First-principles data

amorphous InGaZnO4 of low density (5.24 g/cm³), O atom (bonded to 2 Ga and 1 Zn; 2.83 Å from the defect) at interstitial H (charge -1; as a hydroxyl; nearest metals Zn at 2.4 Å, Zn at 2.4 Å, Ga at 2.7 Å, In at 3.0 Å and Zn at 3.4 Å) / DFT-r2SCAN (remark: such values missed their lab check; a learned potential made the glass; metals trap two of the electrons, and in HSE06 such forms are almost never as stable as charge +1; includes a lasting rearrangement of the glass) / C_Q(¹⁷O): 5.24 MHz / quadrupole asymmetry parameter η: 0.61
In2O3 with an amorphous structure, O atom (bonded to 4 In; 3.35 Å from the defect) at interstitial H (charge +1; as a hydroxyl; nearest metals In at 2.6 Å, In at 2.8 Å, In at 2.9 Å, In at 3.2 Å and In at 3.3 Å) / DFT-r2SCAN (remark: such values missed their lab check; a learned potential made the glass) / C_Q(¹⁷O): 1.89 MHz / quadrupole asymmetry parameter η: 0.87
In-Ga-O in the amorphous phase (In:Ga at. ratio 2:1), O atom (bonded to 4 In; 4.00 Å from the defect) at interstitial H (charge +1; as a hydroxyl; nearest metals In at 2.6 Å, In at 2.6 Å, In at 2.9 Å, In at 3.2 Å and Ga at 3.4 Å) / HSE06 on r²SCAN geometries (remark: such values missed their lab check; a learned potential made the glass) / C_Q(¹⁷O): -3.65 MHz
amorphous In-Ga-Zn oxide (In:Ga:Zn = 1:4:1), O atom (bonded to 2 In and 1 Ga; 3.56 Å from the defect) at an O vacancy (charge +2; the missing O was bonded to 2 In and 1 Ga; nearest metals Ga at 2.2 Å, In at 2.5 Å, In at 2.6 Å, Ga at 3.1 Å and In at 3.4 Å) / HSE06 on r²SCAN geometries (remark: such values missed their lab check; a learned potential made the glass) / C_Q(¹⁷O): 5.21 MHz
In-Ga-O in the amorphous phase (In:Ga at. ratio 1:5), O atom (bonded to 2 In and 1 Ga at 1.91 to 2.09 Å), quenched sample no. 2, free of defects / DFT-r2SCAN (remark: such values missed their lab check; a learned potential made the glass) / C_Q(¹⁷O): 5.41 MHz / quadrupole asymmetry parameter η: 0.27
amorphous In-Zn oxide (In:Zn = 1:1), O atom (bonded to 4 In and 1 Zn; to 3 In and 1 Zn without the defect; 1.66 Å from the defect) at an O vacancy (charge +2; the missing O was bonded to 2 In and 1 Zn; nearest metals In at 2.1 Å, Zn at 2.2 Å, In at 2.3 Å, Zn at 2.9 Å and In at 2.9 Å) / LAK on r²SCAN geometries (remark: such values missed their lab check; a learned potential made the glass) / C_Q(¹⁷O): -1.66 MHz
Ga2O3 with an amorphous structure, O atom (bonded to 3 Ga; 3.06 Å from the defect) (the higher in coupling of 2 such) at an O vacancy (charge 0; the missing O was bonded to 3 Ga; nearest metals Ga at 1.6 Å, Ga at 1.6 Å, Ga at 1.9 Å, Ga at 3.4 Å and Ga at 3.5 Å) / HSE06 on r²SCAN geometries (remark: such values missed their lab check; a learned potential made the glass) / C_Q(¹⁷O): 5.09 MHz
amorphous oxide with a metal composition of In:Ga:Zn = 1:1:2, O atom (bonded to 2 In and 1 Zn; to 2 In and 2 Zn without the defect; 2.80 Å from the defect) at an O vacancy holding two H (charge 0; as two H on metals; the missing O was bonded to 1 In, 1 Ga and 2 Zn; nearest metals In at 1.9 Å, Zn at 2.4 Å, Zn at 2.4 Å, Ga at 2.7 Å and Zn at 3.4 Å) / LAK on r²SCAN geometries (remark: such values missed their lab check; a learned potential made the glass; includes a lasting rearrangement of the glass) / C_Q(¹⁷O): 3.27 MHz
amorphous oxide with a metal composition of In:Ga:Zn = 2:2:1, O atom (bonded to 3 In and 1 Zn; 3.22 Å from the defect) at interstitial H (charge +1; as a hydroxyl; nearest metals Zn at 2.5 Å, Zn at 2.6 Å, Ga at 2.7 Å, In at 2.7 Å and In at 2.9 Å) / LAK on r²SCAN geometries (remark: such values missed their lab check; a learned potential made the glass) / C_Q(¹⁷O): 2.45 MHz
amorphous oxide with a metal composition of In:Ga:Zn = 2:1:2, O atom (bonded to 3 In and 1 Zn; 3.02 Å from the defect) at an O vacancy (charge 0; the missing O was bonded to 1 In and 2 Ga; nearest metals Ga at 1.2 Å, In at 1.9 Å, Ga at 2.1 Å, Ga at 3.3 Å and Zn at 3.4 Å) / LAK on r²SCAN geometries (remark: such values missed their lab check; a learned potential made the glass; it may ionize in a larger cell) / C_Q(¹⁷O): 1.63 MHz
amorphous In-Ga-Zn oxide (In:Ga:Zn = 1:1:4), O atom (bonded to 1 Ga and 2 Zn; 3.01 Å from the defect) at an O vacancy (charge +2; the missing O was bonded to 4 Zn; nearest metals Zn at 2.0 Å, Zn at 2.1 Å, Zn at 2.2 Å, Zn at 2.8 Å and Zn at 3.3 Å) / HSE06 on r²SCAN geometries (remark: such values missed their lab check; a learned potential made the glass) / C_Q(¹⁷O): 3.19 MHz
In-Ga-O in the amorphous phase (In:Ga at. ratio 1:1), O atom (bonded to 2 In and 1 Ga at 1.84 to 2.19 Å), quenched sample no. 1, free of defects / DFT-r2SCAN (remark: such values missed their lab check; a learned potential made the glass) / C_Q(¹⁷O): 3.79 MHz / quadrupole asymmetry parameter η: 0.77
amorphous oxide with a metal composition of In:Ga:Zn = 1:3:6, O atom (bonded to 1 Ga and 2 Zn; 2.87 Å from the defect) at an O vacancy holding one H (charge -1; as H on metal; the missing O was bonded to 1 In and 2 Zn; nearest metals Zn at 1.8 Å, In at 2.1 Å, Zn at 2.8 Å, Zn at 2.8 Å and Zn at 3.0 Å) / HSE06 on r²SCAN geometries (remark: such values missed their lab check; a learned potential made the glass; it may ionize in a larger cell; metals trap two of the electrons, and in HSE06 such forms are almost never as stable as charge +1) / C_Q(¹⁷O): 5.62 MHz
amorphous oxide with a metal composition of In:Ga:Zn = 2:1:1, O atom (of a hydroxyl; neighbours Ga at 2.02 Å (which has 3 O), In at 2.19 Å (5 O), In at 2.29 Å (7 O); H at 1.043 Å; 1.04 Å from the defect) at interstitial H (charge -1; as a hydroxyl; nearest metals Ga at 2.4 Å, In at 2.7 Å, In at 2.7 Å, In at 2.8 Å and In at 2.8 Å) / LAK on r²SCAN geometries (remark: such values missed their lab check; a learned potential made the glass; metals trap two of the electrons, and in HSE06 such forms are almost never as stable as charge +1) / C_Q(¹⁷O): 3.24 MHz / quadrupole asymmetry parameter η: 0.74
amorphous oxide with a metal composition of In:Ga:Zn = 3:1:1, O atom (of a hydroxyl; neighbours In at 2.14 Å (which has 4 O), In at 2.25 Å (6 O), In at 2.40 Å (6 O); H at 0.990 Å; 0.99 Å from the defect) at interstitial H (charge +1; as a hydroxyl; nearest metals In at 2.6 Å, In at 2.7 Å, In at 2.8 Å, Ga at 2.8 Å and In at 3.0 Å) / HSE06 on r²SCAN geometries (remark: such values missed their lab check; a learned potential made the glass) / C_Q(¹⁷O): -4.66 MHz / quadrupole asymmetry parameter η: 0.38
In-Zn-O in the amorphous phase (In:Zn at. ratio 1:3), O atom (bonded to 1 In and 3 Zn at 1.96 to 2.13 Å) (the higher in coupling of 2 such), quenched sample no. 4, free of defects / HSE06 on r²SCAN geometries (remark: such values missed their lab check; a learned potential made the glass) / C_Q(¹⁷O): 2.81 MHz